Calculated properties

| Formula | Symmetry | System | Method | Result | observed |
|---|---|---|---|---|---|
| Nb₅P₆ | P6₃/mcm, no. 193 | - | PBEsol | average volume per atom 16.4 A^3/atom | - |
| AuIn₂ | C2/m, no. 12 | with the lattice vectors of CuIn₂ | PBE | average DOS within approximately ±0.2 eV of the Fermi level 0.293 states/eV per atom; mean Fermi speed 11.37 10⁵ m/s | - |
| hcp Lu | - | - | WC | calculated band gap 0.00 eV | band gap = 0 eV (a metal, no gap) |
| InGa2P3 | Cmc21 | +2% uniaxial strain along [100] | PBE | distance from Ga to its farthest first-shell neighbor 2.429 Å; avg. transverse strain ε_T -0.456 % | - |